| formula | symmetry | theory | remark | result |
|---|---|---|---|---|
| tantalum carbide Ta₃C₂ | R3̄m, #166 | DFT-r2SCAN | - | calculated density 14.81 g cm⁻³; cohesive energy of the solid 8.53 eV per atom; density of states at the Fermi level 0.245 per eV per atom |
| S₂SeZr | P2₁/m, #11 | r2SCAN+rVV10 | - | K0 39 GPa |
| manganese iron osmium fluoride Mn₂Fe₂OsF₁₅ | Cc, #9 | r2SCAN+U | the magnetic order is undecided | maximum on-site magnetic moment 4.04 μ_B; spontaneous magnetization 0.00 T; absolute DOS spin polarization at EF 0.00 %; FM stabilisation energy against the most favourable competing order -70 meV per magnetic atom |
| B₂Fe₃LiMg₂O₁₀ | Pbam, #55 | r2SCAN+U | - | atomic volume 9.5 Å3/atom |